gas-phase reaction Ru(dmae)3 → Ru(dmae)2 + dmae, dmae: 2-dimethylaminoethoxo
functional: PBE0-D3(BJ)
Ru-O internuclear distance to the outgoing ligand in the undissociated reactant: 2.019 Å
Ru-N internuclear distance to the outgoing ligand in the undissociated reactant: 2.288 Å
overall Wiberg-Mayer bond order between the leaving ligand and the rest of the complex: 0.81
Σq_Bader over the atoms of the leaving ligand, reactant state: -0.54 e
De to unrelaxed fragments: 456 kJ mol⁻¹

the gas-phase reaction Ru(hfac)2 → Ru(hfac) + hfac, hfac: hexafluoroacetylacetonato
functional: PBE0-D3(BJ)
Ru-O internuclear distance to the outgoing ligand in the undissociated reactant: 1.999 Å
overall Wiberg-Mayer bond order between the leaving ligand and the rest of the complex: 0.89
Σq_Bader over the atoms of the leaving ligand, reactant state: -0.67 e
De to unrelaxed fragments: 511 kJ mol⁻¹